With r2SCAN meta-GGA, we obtain for the (11-20) surface of Sc2SnN (P63/mmc) (6.5 Å film) a surface energy γ of 1.51 J m-2.
Calculations on Nb substituting for Ti in TiAl7 (C2/m) (1 in 9) with DFT (PBEsol) yield an a of 4.984 angstrom, a length of lattice vector b of 2.874 angstrom, a cell length c of 18.26 angstrom, an avg. dopant–NN distance (12 neighbors) of 2.838 angstrom and a relative variation of the volume per atom of 0.136 %.
With r2SCAN meta-GGA, we obtain for the (110) surface of WPt2Cu (P4/mmm) (3.9 Å film) a surface energy γ of 2.38 J m-2.
Calculations on the (001) surface of ZrCuNaTe<sub>3</sub> (Pnma) (thickness t = 10.8 Å) with HSE06 hybrid DFT yield an electron affinity (EA) of 4.10 eV.
With HSE06 hybrid DFT, we obtain for hafnium at the zirconium position (5-fold site) in Zr<sub>4</sub>N<sub>3</sub> (P-1) (on 1 of 16 sublattice sites) a N(E) within ~0.4 eV of E<sub>F</sub> of 0.312 states/eV per atom.
Calculations on a (001)-cut slab of MgBaS<sub>2</sub> (film thickness ~9 Å, plane indexed on the ordered lattice, Ca replacing the outermost Ba atoms) with r2SCAN meta-GGA yield a valence band maximum below the vacuum level of 5.22 eV.
Calculations on the (101) surface of Zn<sub>2</sub>RuSc<sub>2</sub> (I4/mmm) (thickness t = 12.6 Å) with SG4 yield a work function of 2.98 eV.
Calculations on Ga<sub>3</sub>InBP<sub>5</sub> (R3m) with PET-MAD-S 1.6+D3(BJ) (machine-learned potential) yield a compression modulus of 89 GPa.
Calculations on Mg substituting for Co in Co2AlSi2 (P-3m1) (1 in 12) with r2SCAN meta-GGA yield a N(E) within ~0.4 eV of E<sub>F</sub> of 0.253 states/eV per atom.
Calculations on the (001) surface of BiCaO<sub>2</sub>Cl (P2<sub>1</sub>/m) (thickness t = 14.9 Å) with GW (G0W0@PBE) (remark: doubtful) yield a computed band gap of 5.17 eV.
Calculations on indium at the zinc position in ZnAuZr<sub>2</sub> (I4/mmm) (on 1 of 8 sublattice sites) with PET-OMAD-S (machine-learned potential) yield an energy of substitution of -0.16 eV.
With r2SCAN+D3(BJ), we obtain for the (100) surface of SnCuPt<sub>4</sub> (C2/m) (thickness t = 4.4 Å) a work function of 5.13 eV.